Q: What does rVV10 give for Bi substituting for Sb (Bi<sub>Sb</sub>) (site 2 of 2) in AuSb<sub>4</sub>Te<sub>7</sub> in P-3m1 (1 in 12)?
A: The substitution energy E<sub>sub</sub> is -0.24 eV.

Task: estimate the SCAN+rVV10 result for a neutral O-site vacancy (v<sub>O</sub>) (site 4 of 5) in vanadium pentoxide in Cc (28-atom cell, V-rich) (remark: doubtful: it includes the strain energy of another functional's geometry).
Answer: energy of formation -0.13 eV

Task: estimate the DFT (LDA) result for P substituting for Se (P<sub>Se</sub>) (site 2 of 6) in BiAs<sub>3</sub>Se<sub>6</sub> in P2<sub>1</sub>/m (1 in 24) (remark: doubtful: it includes the strain energy of another functional's geometry).
Answer: substitution energy E<sub>sub</sub> 1.26 eV

Q: What does DFT-r2SCAN give for Ni substituting for Pt (Ni<sub>Pt</sub>) in MgPt<sub>2</sub>Zn<sub>2</sub>Ga<sub>2</sub> in R-3m (1 in 8)?
A: The electronic DOS in a window of about ±0.4 eV centered on the Fermi energy is 0.258 states/eV per atom.

Q: What does r2SCAN+SOC give for Sr<sub>2</sub>ZnPBi (010) in P2<sub>1</sub>/m (8.9 Å film)?
A: The ionization potential (IP) is 3.96 eV.

Q: What does HSE12 give for iron(II) selenate in Pmn2<sub>1</sub> (remark: not the ground state)?
A: The average electron effective mass is 0.42 m_0.

Q: What does MS0 give for a sheet of WMo2Se3Te3 in Cm (1 layer) (remark: doubtful)?
A: The electron affinity χ is 3.54 eV.

Task: estimate the DFT-PBEsol result for Sc<sub>5</sub>Pt<sub>4</sub>Zn (101) in P4/mmm (13.0 Å film).
Answer: surface energy 1.94 J/m^2

Task: estimate the r2SCAN0+SOC result for Zn6S2Se3Te in P-4m2.
Answer: computed largest energy gap near the Fermi level 2.778 eV and computed energy separation between the highest filled and lowest empty states 2.778 eV

Task: estimate the DFT-PBEsol result for TaVO<sub>5</sub> in P-1.
Answer: energy relative to the composition-weighted average of Ta<sub>2</sub>O<sub>5</sub> and V<sub>2</sub>O<sub>5</sub> in their C2/c forms 22.60 meV/atom

Q: What does DFT-HSE06 give for Bi substituting for Sn (site 3 of 3) in Ca2AgZn3Sn4 in C222 (1 in 12)?
A: The electronic DOS in a window of about ±0.4 eV centered on the Fermi energy is 0.186 states/eV per atom.

Task: estimate the DFT-HSE06 result for Sc2S3 in Fddd.
Answer: computed largest energy gap near the Fermi level 1.999 eV and computed energy separation between the highest filled and lowest empty states 1.999 eV
Measurements on it find a band gap of 2.8 eV.

Q: What does SCAN give for a neutral Ge vacancy (site 4 of 4) in Ge2Si3 in Cm (30-atom cell, Ge-rich) (remark: doubtful: it includes the strain energy of another functional's geometry)?
A: The energy of formation is 3.27 eV.

Task: estimate the DFT-r2SCAN result for Ag<sub>5</sub>Cu<sub>4</sub> (010) in Fmmm (6.1 Å film).
Answer: average nearest-neighbor distance 2.611 Å, slab thickness between the outermost nuclei 4.110 Å and min. internuclear distance 2.374 Å

Q: What does DFT-r2SCAN give for Ni<sub>2</sub>InSn<sub>2</sub> (100) in Pmmn (4.4 Å film)?
A: The surface energy is 0.82 J/m^2.

Q: What does r2SCAN+D3(BJ)-ATM give for a neutral O vacancy (site 1 of 4) in Sn2GeSiO8 in Imm2 (36-atom cell, from the pure elements) (remark: doubtful: it includes the strain energy of another functional's geometry)?
A: The energy of formation is 4.31 eV.